First-principles data

Formula & Space group & System & Method & Remark & net magnetization [μ_B/atom] & experiment \\
\hline
tetragonal LuMn₂Si₂ & I4/mmm & - & MVS & - & 0.90 & - \\
brannerite-type MnV2O6 & C2/m & - & PBEsol+U & - & 0.56 & - \\
trigonal VWSe₃Te & P3m1 & keeping the NbWSe₃Te lattice & rVV10 & - & 0.15 & - \\
tetragonal YMn₂Pb₂ & I4/mmm & - & PBEsol & not the ground state & 0.97 & - \\
cubic molybdenum diselenide & Pa3̄ & - & HSE06 & - & 0.67 & - \\
cubic CoZn & Pm3̄m & - & LDA & doubtful & 0.25 & - \\
hexagonal HfVS₂Te₂ & P6̄m2 & keeping the HfMoS₂Te₂ lattice & SCAN & - & 0.17 & - \\
rhombohedral LuFeO₃ & R3̄c & - & LAK & - & 1.00 & LuFeO3 (orthoferrite, Pnma): saturation moment per atom = 0.0108 μB (in a saturating field, weak ferromagnetic moment of canted antiferromagnet) \\
wolframite-type NiMoO4 & P2/c & -3% biaxial strain in the (001) plane & r2SCAN+rVV10 & not the ground state & 0.33 & - \\
tetragonal Sr₂Mn₂OTe₂F₂ & I4/mmm & uniaxial [110] strain of -0.5% & r2SCAN & - & 0.00 & - \\
Sr2Li2CoO2S2 & I4/mmm & - & OFR2 & - & 0.16 & - \\
L21 Co₂FeAl & - & uniaxial [001] strain of -3.6% & HSE06 & - & 1.26 & unstrained Co2FeAl (Heusler, Fm-3m): saturation moment per atom = 1.3 μB \\